Computed values

crystal & system & theory & remark & infrared intensity I_⊥ (per cell, field perpendicular to the surface plane) [km/mol] \\
\hline
a-SiO2 (4.1 OH/nm²) & band of the antisymmetric C-H stretch of CH3 bonded to N (the 2nd highest in wavenumber of 3 such; 2 modes per cell) at the reacting site before the step O-H* + (O)2Hf(NEtMe)2* → (O)3Hf(NEtMe)* + HNEtMe (earlier: Hf(NEtMe)4 binds at O-H and loses NEtMe as HNEtMe, then the grafted group loses NEtMe as HNEtMe to another O-H), 1.5 nm² per periodic cell & rev-vdW-DF2 & not checked against measurements; one small patch, and a learned potential made the glass & 4.1 \\